* BaCa7Sn4Se16 [C2/m]: HSEsol ρ 4.41 g/cm^3
* La2YAs2 [P4/mbm]: r2SCAN meta-GGA ρ 6.24 g/cm^3, energy relative to competing phases 44 meV atom⁻¹, cohesive energy 4.97 eV atom⁻¹, density of states at the Fermi level 0.78 per eV per atom
* tellurium (Te) [I4/mmm]: r²SCAN+D4 ρ 6.03 g/cm^3, density of states at the Fermi level 0.678 per eV per atom; vs measured: Te (hexagonal-rhombohedral, P3121): density = 6.24 g/cm³ (293 K)
* Hg2Ge2Sb3P [C2]: r²SCAN+rVV10 ρ 6.86 g/cm^3, energy relative to competing phases 96 meV atom⁻¹, cohesive energy 2.60 eV atom⁻¹, density of states at the Fermi level 0.01 per eV per atom
* 2H-niobium diselenide: r²SCAN+rVV10 ρ 6.14 g/cm^3, energy relative to competing phases -46 meV atom⁻¹, cohesive energy 5.07 eV atom⁻¹, density of states at the Fermi level 0.28 per eV per atom; vs measured: density = 6.3 g/cm³
* Pd5Si [C2/m]: r2SCAN meta-GGA ρ 10.65 g/cm^3, energy relative to competing phases 9 meV atom⁻¹, cohesive energy 4.60 eV atom⁻¹, density of states at the Fermi level 0.47 per eV per atom; vs measured: Pd5Si (monoclinic, P21): density = 10.76 g/cm³ (calculated from X-ray cell)
* TlIn7Te4Se16 [I-4]: r²SCAN+rVV10 ρ 5.77 g/cm^3, energy relative to competing phases 15 meV atom⁻¹, cohesive energy 3.10 eV atom⁻¹
* Ba24Zr5WO36 [P-3]: HSEsol ρ 6.44 g/cm^3, energy relative to competing phases 62 meV atom⁻¹
* Ca2NiTeO6 [P21/c]: r²SCAN+U ρ 5.18 g/cm^3, energy relative to competing phases -15 meV atom⁻¹
* Zr12Zn12F [F-43m], no spin: r2SCAN meta-GGA ρ 7.20 g/cm^3, cohesive energy 3.93 eV atom⁻¹, density of states at the Fermi level 0.658 per eV per atom
* TiNbN2 [P63/mmc]: r2SCAN meta-GGA ρ 6.94 g/cm^3, energy relative to competing phases 43 meV atom⁻¹, cohesive energy 6.77 eV atom⁻¹, density of states at the Fermi level 0.60 per eV per atom
* Hf4GaAlC2 [P-6m2]: DFT (PBEsol) ρ 10.76 g/cm^3, energy relative to competing phases 11 meV atom⁻¹, density of states at the Fermi level 0.28 per eV per atom
* MgTa2N4 [Cmcm]: r2SCAN meta-GGA ρ 9.45 g/cm^3, energy relative to competing phases 89 meV atom⁻¹, cohesive energy 6.46 eV atom⁻¹
* ScZr2N2 [Immm]: r2SCAN meta-GGA ρ 5.85 g/cm^3, energy relative to competing phases 105 meV atom⁻¹, cohesive energy 6.59 eV atom⁻¹, density of states at the Fermi level 0.58 per eV per atom
* AgPbBiTe3 [P3m1]: r²SCAN+rVV10 ρ 8.14 g/cm^3, energy relative to competing phases 28 meV atom⁻¹, cohesive energy 2.99 eV atom⁻¹
* Ta4Nb3Mo2 [P-1]: r2SCAN meta-GGA ρ 12.65 g/cm^3, energy relative to competing phases 40 meV atom⁻¹, cohesive energy 6.96 eV atom⁻¹, density of states at the Fermi level 1.02 per eV per atom
* normal spinel magnesium orthotitanate [Fd-3m]: r2SCAN meta-GGA ρ 3.62 g/cm^3, energy relative to competing phases 0 meV atom⁻¹, cohesive energy 5.95 eV atom⁻¹; vs measured: density = 3520 kg/m³ (cubic)
* monoclinic hafnium oxide [P2_1/c]: r²SCAN+rVV10 ρ 10.21 g/cm^3, energy relative to competing phases -401 meV atom⁻¹, cohesive energy 7.99 eV atom⁻¹; vs measured: density = 10.3 g/cm³ (monoclinic, powder), cohesive energy = 7.6959 eV per atom (monoclinic, 0 K)
* KLaPdO3 [Immm]: r2SCAN meta-GGA ρ 5.56 g/cm^3, energy relative to competing phases 88 meV atom⁻¹, cohesive energy 4.99 eV atom⁻¹
* Ba12Ru3VO28 [P1]: r2SCAN meta-GGA ρ 5.69 g/cm^3, energy relative to competing phases 168 meV atom⁻¹, cohesive energy 5.02 eV atom⁻¹
* Ti5Sn3 [P6_3/mcm]: r2SCAN meta-GGA ρ 6.51 g/cm^3, energy relative to competing phases -1 meV atom⁻¹, cohesive energy 4.54 eV atom⁻¹, density of states at the Fermi level 0.67 per eV per atom
* In5P3S3 [Pmm2]: r²SCAN+rVV10 ρ 4.39 g/cm^3, energy relative to competing phases 42 meV atom⁻¹, cohesive energy 3.51 eV atom⁻¹
* Ta2MoTc [Fm-3m]: r2SCAN meta-GGA ρ 14.17 g/cm^3, energy relative to competing phases 7 meV atom⁻¹, cohesive energy 7.34 eV atom⁻¹, density of states at the Fermi level 0.56 per eV per atom
* indium arsenide (InAs): r2SCAN meta-GGA ρ 5.53 g/cm^3, cohesive energy 3.02 eV atom⁻¹; vs measured: density = 5.66 g/cm³ (sphalerite), cohesive energy = 549 kJ/mol, or 2.85 eV per atom (zinc blende)
* cubic perovskite SrNbO3 [Pm-3m]: r²SCAN+rVV10 ρ 5.81 g/cm^3, cohesive energy 6.60 eV atom⁻¹, density of states at the Fermi level 0.236 per eV per atom
* Ca4PtO6 [R-3c]: r2SCAN meta-GGA ρ 5.34 g/cm^3, energy relative to competing phases 5 meV atom⁻¹, cohesive energy 5.40 eV atom⁻¹
* MnCoNiSn [P4/nmm]: r2SCAN meta-GGA ρ 8.94 g/cm^3, energy relative to competing phases -19 meV atom⁻¹, cohesive energy 4.19 eV atom⁻¹, density of states at the Fermi level 0.33 per eV per atom
* Mg2SnSiAs4 [I-4]: r²SCAN+rVV10 ρ 4.08 g/cm^3, energy relative to competing phases 3 meV atom⁻¹, cohesive energy 3.42 eV atom⁻¹
* V5O9 [P1]: r²SCAN+U ρ 4.68 g/cm^3, energy relative to competing phases -1 meV atom⁻¹
* CsDySe2 [R-3m]: r2SCAN meta-GGA ρ 5.80 g/cm^3, energy relative to competing phases -89 meV atom⁻¹
* SrTbF5 [P2_1/c]: r2SCAN meta-GGA ρ 5.94 g/cm^3, energy relative to competing phases 31 meV atom⁻¹
* Y3Ni3Cu [Cmcm]: r2SCAN meta-GGA ρ 6.52 g/cm^3, energy relative to competing phases 2 meV atom⁻¹, cohesive energy 4.66 eV atom⁻¹, density of states at the Fermi level 0.62 per eV per atom